DFT results

Within HSE, L12 LiAl$_3$ (remark: not checked against measurements) is found to have a ballistic conductance per area (across the (001) plane) of 0.903 ×10¹⁵ S/m², a ballistic conductance per area (across the (110) plane) of 0.915 ×10¹⁵ S/m², a ballistic conductance per area (across the (111) plane) of 0.888 ×10¹⁵ S/m² and a ballistic conductance per area (mean over all planes) of 0.908 ×10¹⁵ S/m². Within harmonic transition-state theory on optB88-vdW//rev-vdW-DF2, the reaction Al(CH3)3I* + MoO2I* → Al(CH3)2I* + MoO2(CH3)I* on Mo(321) (remark: the same calculation in rev-vdW-DF2 missed its lab check on barriers; only an estimate, as no saddle converged; further bonds break past the saddle) is found to have a log10 of the forward rate constant in s⁻¹ (200 °C, per site at unit coverages) of -1.3, a log10 of the forward rate constant in s⁻¹ (300 °C, per site at unit coverages) of 1.0, a log10 of the forward rate constant in s⁻¹ (400 °C, per site at unit coverages) of 2.6 and a log10 of the backward rate constant in s⁻¹ (300 °C, per site at unit coverages) of -7.7. An In atom (with a share of the trapped electrons; neighbours O at 2.08, 2.09, 2.16 and 2.20 Å; nearest metal In at 2.93 Å; 2.3 Å from the defect) at an O vacancy (charge 0; the missing O was bonded to 2 In and 1 Ga; nearest metals In at 1.8 Å, In at 2.3 Å, Ga at 3.0 Å, Ga at 3.1 Å and Ga at 3.3 Å) in amorphous In-Ga-O with In:Ga = 1:1 was studied in r2SCAN ΔSCF (remark: not checked against measurements; a learned potential made the glass), where its core-level In 3d binding-energy shift (relative to its element's mean in the defect-free film) equals -0.03 eV. Within r2SCAN + a Boltzmann size-effect model, nickel monoboride (space group Cmcm) ((011) top surface, current in that plane and perpendicular to [100], single crystal with fully diffuse surfaces) (remark: not checked against measurements; its bulk resistivity comes from a calculation that missed its lab check) is found to have a square-wire resistivity at 295 K (5 nm wide) of 30.5 μΩ cm, a square-wire resistivity at 295 K (10 nm wide) of 19.7 μΩ cm and a square-wire resistivity at 295 K (20 nm wide) of 14.3 μΩ cm.